Computed values

Task: estimate the transition-state theory on rev-vdW-DF2//r2SCAN+rVV10 result for HfCl4 adsorbed on a full inhibitor layer of 1-hexyne (bound by BuCCH → C6H9* + ½ H2; 6.3 per nm²) on pristine Ru(0001) (1.57 nm² slab cell, gas phase at 10 Pa) (remark: not checked against measurements; with estimated vibrations).
Answer: log10(θ) at adsorption-desorption equilibrium for the intact molecule, 250 °C, reactions ignored -10.6

Q: What does transition-state theory on rev-vdW-DF2//r2SCAN+rVV10 give for TaCl5 adsorbed on a full inhibitor layer of (dimethylamino)trimethylsilane (bound by SiMe3(NMe2) → SiC5H14N* + ½ H2; 2.0 per nm²) on pristine W(110) (1.48 nm² slab cell, gas phase at 10 Pa) (remark: not checked against measurements; it binds more strongly between the inhibitors; with estimated vibrations)?
A: The log10(θ) at adsorption-desorption equilibrium for the intact molecule, 400 °C, reactions ignored is -10.4.

Task: estimate the transition-state theory on r2SCAN+rVV10 result for bis(ethylcyclopentadienyl)ruthenium adsorbed on a full inhibitor layer of HCOOH (bound by HCOOH + OH* → CHO2* + H2O; 1.4 per nm²), less one molecule per cell, on methylated amorphous SiO2 with 2.8 Si-CH3/nm² and 1.4 OH/nm² (model of SiOCH) (1.45 nm² slab cell, gas phase at 10 Pa) (remark: not checked against measurements; one patch of a glass that a learned potential made; the slab may have a lower form; with estimated vibrations).
Answer: log10(θ) at adsorption-desorption equilibrium for the intact molecule, 250 °C, reactions ignored -8.8

Q: What does transition-state theory on r2SCAN+rVV10 give for acetylacetone (enol) adsorbed on amorphous Si3N4, surface groups: 4.3 NH2/nm² + 4.3 NH/nm² (1.16 nm² slab cell, gas phase at 10 Pa) (remark: not checked against measurements; one patch of a glass that a learned potential made; the slab has a lower form)?
A: The log10(θ) at adsorption-desorption equilibrium for the intact molecule, 250 °C, reactions ignored is -7.2.

Task: estimate the transition-state theory on r2SCAN+rVV10 result for tricarbonyl(trimethylenemethane)ruthenium adsorbed on a full inhibitor layer of acetic acid (bound by AcOH → C2H3O* + O* + ½ H2; 3.9 per nm²) on pristine Mo(110) (1.54 nm² slab cell, gas phase at 10 Pa) (remark: not checked against measurements; the inhibitors move aside, over an unknown barrier; with estimated vibrations).
Answer: log10(θ) at adsorption-desorption equilibrium for the intact molecule, 250 °C, reactions ignored -9.5

Q: What does transition-state theory on HSE06-D3(BJ)//r2SCAN+rVV10 give for tricarbonyl(cycloheptatriene)molybdenum adsorbed on a full inhibitor layer of acetic acid (bound by AcOH + OH* → C2H3O2* + H2O; 5.4 per nm²) on amorphous Al2O3 with 7.2×10¹⁴ OH/cm² (1.11 nm² slab cell, gas phase at 10 Pa) (remark: not checked against measurements; one patch of a glass that a learned potential made; the reference layer relaxed to a lower form; the slab has a lower form; with estimated vibrations)?
A: The log10(θ) at adsorption-desorption equilibrium for the intact molecule, 250 °C, reactions ignored is -8.0.

Task: estimate the transition-state theory on r2SCAN+rVV10 result for trimethylaluminium adsorbed on pristine Cu(111) (0.88 nm² slab cell, gas phase at 10 Pa).
Answer: log10(θ) at adsorption-desorption equilibrium for the intact molecule, 250 °C, reactions ignored -2.8